First-principles data

We ran r2SCAN+rVV10 on Mo(CO)6 adsorbed on a full inhibitor layer of 2,2,6,6-tetramethyl-3,5-heptanedione (enol) (bound by Hthd → C11H19O2* + ½ H2; 1.3 per nm²), less one molecule per cell, on bare Mo(110) surface (1.54 nm² surface unit cell) (remark: the adsorbed molecule has taken so much charge that it has all but reacted) and found that its shortest distance from the molecule's C to the surface's Mo is 2.02 Å, its height of the precursor's Mo above the undisturbed layer's top heavy atom is -2.1 Å and its net Bader charge of the adsorbed molecule is -3.71 e.